DFT results

## Hf2N2O (I4/mmm, #139)
SevenNet-l3i5 (machine-learned potential) results
formation energy: -2.3 eV per atom

## PbMg2SSe2 (P-3m1)
r²SCAN results
formation energy: -1.2 eV per atom

## YSc2InN4 (Cmme, #67)
PW91 results
remark: doubtful: it includes the strain energy of another functional's geometry
formation energy: -1.5 eV per atom

## MoCrC2Se2 (P2/m, #10)
LDA results
formation energy: 0.6 eV per atom

## CuMnCl4 (Cmmm)
AM05 results
remark: doubtful: it relaxed to a cell whose proportions differ from the given one's by over 8%
formation energy: -0.7 eV per atom

## ordered Zr0.5Ti0.5Si2 (C2/m, #12)
WC results
remark: doubtful: it includes the strain energy of another functional's geometry
formation energy: -0.7 eV per atom

## BaLaTi2O6 (Fm-3m, #225)
PBEsol results
remark: doubtful: it includes the strain energy of another functional's geometry
formation energy: -3.3 eV per atom

## Ti7C2N5 (C2/m, #12), C2/m order with 52% unlike pairs
PBEsol results
formation energy: -1.7 eV per atom

## Au2BiSbS4 (Cc, #9)
r2SCAN+rVV10 results
remark: doubtful: it includes the strain energy of another functional's geometry
formation energy: -0.2 eV per atom

## V3Mn3Sn2 (Pm, #6)
r²SCAN results
remark: doubtful: it includes the strain energy of another functional's geometry
formation energy: 0.0 eV per atom

## nickel monosilicide (NiSi) (Pmmn, #59)
PBEsol results
formation energy: -0.5 eV per atom
measured: NiSi (Pnma): formation enthalpy = -20.6 kcal/mol (298 K)

## BaCaAsI (Pmm2, #25)
PBE results
formation energy: -1.3 eV per atom

## Ge2Pb3C3Sn2 (R3m, #160)
AM05 results
formation energy: 1.0 eV per atom

## HfZrSiGeO8 (Imm2, #44)
PBEsol results
formation energy: -2.8 eV per atom

## KLaSnRuO6 (F-43m, #216)
MACE-MPA-0 (machine-learned potential) results
formation energy: -1.9 eV per atom

## ordered TiS0.75Se1.25 (P3m1, #156)
rev-vdW-DF2 results
formation energy: -1.3 eV per atom

## LaGdCuO4 (I4mm, #107)
PBE results
formation energy: -2.6 eV per atom

## RhPt3Al6 (P3m1)
PBEsol results
formation energy: -1.0 eV per atom

## Ni3Pd (P6_3/mmc, #194)
PBEsol results
remark: doubtful: it includes the strain energy of another functional's geometry
formation energy: 0.1 eV per atom

## TiMo3N2 (Imm2, #44)
AM05 results
formation energy: -0.8 eV per atom

## Zn2AlTaO6 (Fm-3m, #225)
PBEsol results
formation energy: -1.9 eV per atom

## Re2SSe3 (P-3m1)
PBE+D3(BJ) results
formation energy: -0.2 eV per atom

## NiBNP (P-6m2)
MACE-MPA-0 (machine-learned potential) results
remark: doubtful: it includes the strain energy of another functional's geometry
formation energy: 0.3 eV per atom

## GeSc4Te7 (P-3m1, #164)
vdW-DF-cx results
formation energy: -1.1 eV per atom

## ZrTiSiGe (Pm, #6)
r2SCAN+rVV10 results
remark: doubtful: it includes the strain energy of another functional's geometry
formation energy: -0.8 eV per atom

## ordered SnSe0.5Te0.5 (Pmc2_1, #26)
PBEsol results
formation energy: -0.3 eV per atom

## MgY2Se4 spinel
PW91 results
remark: doubtful: it includes the strain energy of another functional's geometry
formation energy: -1.8 eV per atom

## Ca2ScTaO6 (P4/mmm)
MACE-MPA-0 (machine-learned potential) results
formation energy: -3.2 eV per atom

## La2FeP2Se (P-6m2, #187)
LDA results
remark: doubtful: it includes the strain energy of another functional's geometry
formation energy: -0.7 eV per atom

## SnReS2Te2 (Pmn2_1, #31)
LDA results
remark: doubtful: it includes the strain energy of another functional's geometry
formation energy: -0.2 eV per atom

## Sc5N3P2 (R-3m)
LDA results
formation energy: -1.9 eV per atom

## ordered In0.25Ga0.75Se (P3m1, #156)
PBE+D4 results
remark: doubtful: it includes the strain energy of another functional's geometry
formation energy: -0.5 eV per atom